BaSO3 [P21/m] by r2SCAN → softest optical mode frequency at q = 0 (negative if unstable) 77.44 cm⁻¹, lattice thermal conductivity (κ_xx + κ_yy + κ_zz)/3 at 300 K 2.640 W m⁻¹ K⁻¹, κ_l,avg (300 K, no isotope scattering) 2.664 W m⁻¹ K⁻¹
ScAuZnAl [F-43m] by PBEsol → softest optical mode frequency at q = 0 (negative if unstable) 105.7 cm⁻¹, electron MFP at 300 K 6.108 nm
CrB2 [R-3m], on the lattice of MoB2 by HSE06 → softest optical mode frequency at q = 0 (negative if unstable) 210.9 cm⁻¹
SrPtO3 [Imma], +2% (100) biaxial strain, out-of-plane dimension fixed by PBEsol → softest optical mode frequency at q = 0 (negative if unstable) 71.19 cm⁻¹
AlBN2 [P-4m2], +1.5% (110) biaxial strain, out-of-plane dimension fixed by r2SCAN → softest optical mode frequency at q = 0 (negative if unstable) 435.1 cm⁻¹
AgZnBi [C2/m] by HSE06 → softest optical mode frequency at q = 0 (negative if unstable) 39.22 cm⁻¹
Mg4HgZnTe6 [P3m1] by B3LYP → softest optical mode frequency at q = 0 (negative if unstable) 19.98 cm⁻¹
GeCu2O4 [Fddd], ε_biax = -1% in the (110) plane by PBEsol (remark: doubtful: it relaxed to a cell whose proportions differ from the given one's by over 8%) → softest optical mode frequency at q = 0 (negative if unstable) 95.94 cm⁻¹